First-principles data

Crystal & Space group & System & Method & PBEsol energy relative to the lower-energy structure in its trial report [meV per atom] \\
\hline
TiRhAs & Pnma & compare: structure & PBEsol against the same structure relaxed again & -35 \\